Crystal	Symmetry	System	Functional	Result	experimental value
monoclinic As1 Cd1 P1 Sn1	#9	-	HSE06 + spin-orbit coupling	intrinsic Seebeck coefficient at 600 K with DOS scattering -620 uV/K; intrinsic Seebeck coefficient at 900 K with DOS scattering -403 uV/K	-
tetragonal Ir1 Mg1 O6 Ta1	#102	600 K	r²SCAN	phonon thermal conductivity 4.5 W m-1 K-1; lattice thermal conductivity without isotope scattering 4.5 W m-1 K-1; κ_L at 100 nm grain size 3.2 W m-1 K-1; lattice thermal diffusivity α_L 1.3 mm²/s; volumetric heat capacity at constant volume 3.43 MJ/(m³ K); heat-capacity-weighted mean anharmonic linewidth relative to frequency (%) 3.9	-
monoclinic Ga1 O5 Sb1 Sr1	#15	electrons as charge carriers	HSE06 + spin-orbit coupling	(S²σ/τ)_max at T = 300 K 2.4 ×10¹⁰ W/(m K² s); (S²σ/τ)_max at T = 600 K 6.7 ×10¹⁰ W/(m K² s); (S²σ/τ)_max at T = 900 K 12 ×10¹⁰ W/(m K² s)	-
hexagonal As1 Na1 Sr1	#189	-	r²SCAN+rVV10 and r²SCAN	largest thickness-shear coupling k² 0.3 %; maximum e_31,f of a clamped film 0.12 C/m2; maximum energy harvesting figure of merit 0.11 GPa	-
cubic Ge1 In7 O8 Rh1	#216	-	r²SCAN	E_f -1.54 eV atom⁻¹	-
Ba6Os2ON6	R-3	-	r²SCAN	u_rms of N along c at 298 K 0.133 Å; 298 K rms displacement ⟨u_⊥c²⟩^(1/2) of nitrogen atoms 0.110 Å	-
1T-ZrS2	P-3m1	-	r²SCAN+rVV10	Zr root mean square displacement (1D RMSD) at 0 K 0.042 Å; S root mean square displacement (1D RMSD) at 0 K 0.051 Å	-
K3(SeO4)F	I4/mcm	holes	HSE06 + spin-orbit coupling	(S²σ/τ)_max at T = 300 K 23 ×10¹⁰ W/(m K² s); (S²σ/τ)_max at T = 600 K 29 ×10¹⁰ W/(m K² s); (S²σ/τ)_max at T = 900 K 27 ×10¹⁰ W/(m K² s)	-
MgNb2S4	Pnnm	-	r²SCAN	Mg root mean square displacement (1D RMSD) at 298 K 0.088 Å; Nb root mean square displacement (1D RMSD) at 298 K 0.060 Å; S root mean square displacement (1D RMSD) at 298 K 0.071 Å	-
monoclinic Ga1 Ge1 N1 Sr2	#11	electrons as charge carriers	HSE06 + spin-orbit coupling	(S²σ/τ)_max at T = 300 K 11 ×10¹⁰ W/(m K² s); (S²σ/τ)_max at T = 600 K 26 ×10¹⁰ W/(m K² s); (S²σ/τ)_max at T = 900 K 40 ×10¹⁰ W/(m K² s)	-
Ba2CuO2F	R-3m	electrons	HSE06 + spin-orbit coupling	thermoelectric power (TEP) at 600 K with doping of 1e+18 per cubic centimetre -715 uV/K; thermoelectric power (TEP) at 600 K with doping of 1e+19 per cubic centimetre -517 uV/K; thermoelectric power (TEP) at 600 K with doping of 1e+20 per cubic centimetre -320 uV/K; thermoelectric power (TEP) at 600 K with doping of 1e+21 per cubic centimetre -138 uV/K	-
Ba2CaAl2As4	C2/m	at 600 K	r²SCAN+rVV10	phonon thermal conductivity 1.4 W m-1 K-1; lattice thermal conductivity without isotope scattering 1.4 W m-1 K-1; κ_L at 100 nm grain size 1.1 W m-1 K-1; lattice thermal diffusivity α_L 0.92 mm²/s; volumetric heat capacity at constant volume 1.53 MJ/(m³ K); heat-capacity-weighted mean anharmonic linewidth relative to frequency (%) 3.1	-
orthorhombic Mo2C (molybdenum hemicarbide)	#58	-	r²SCAN	pressure coefficient of the highest-frequency mode 3.6 cm-1/GPa; Gruneisen parameter of the highest phonon mode 1.66; lowest mode Grüneisen constant from 50 cm-1 upwards 1.42; elastic bulk modulus 306 GPa	Mo2C (phase not stated): bulk modulus 307 GPa
ScV2O6	Cm	-	r²SCAN+U	E_f -2.81 eV atom⁻¹	-
rhombohedral Cu2 Mg1 S8 Sn3	#166	-	r²SCAN	Cu root mean square displacement (1D RMSD) at 0 K 0.056 Å; Mg root mean square displacement (1D RMSD) at 0 K 0.058 Å; Sn root mean square displacement (1D RMSD) at 0 K 0.037 Å; S root mean square displacement (1D RMSD) at 0 K 0.049 Å	-
rhombohedral S8 Sb3 Ti1	#166	-	r²SCAN+rVV10	average on-site IFC (Ti) 135 N/m; average on-site IFC (Sb) 153 N/m; average on-site IFC (S) 101 N/m	-